Q: What does r2SCAN+rVV10 give for a surface W atom (bonded to 10 W, and to N and Ta of the adsorbate; 0.2 Å above the adsorbate-free surface's top heavy atom; one of 2 alike) beside intact adsorbed Ta(NMe2)5 on bare (110)-oriented tungsten surface (surface concentration Γ = 0.88 nm⁻²) (remark: partly dissociated, with a bond stretched by over 18%; at best metastable, as a reacted form is lower)?
A: The minimum bond distance r_min(W–W) is 2.71 Å, the longest W–W bond length is 3.26 Å, the d(W–N_ads) is 2.26 Å and the d(W–Ta_ads) is 2.93 Å.